At the LDA level, w-Ga0.75Sc0.25N:Y with Y at 16.7% of cation sites (σ = 0, single SQS configuration, Ga28Sc12Y8N48) (remark: not checked against measurements) shows a piezoelectrically stiffened longitudinal sound velocity along the c axis of 6.51 km/s.
At the HSE06 level, zinc- and tungsten-codoped wurtzite AlN, with 25% and 8.33% of cation sites occupied, respectively (σ = 0, single SQS configuration, Al32Zn12W4N48) shows a piezoelectrically stiffened longitudinal sound velocity along the c axis of 8.16 km/s.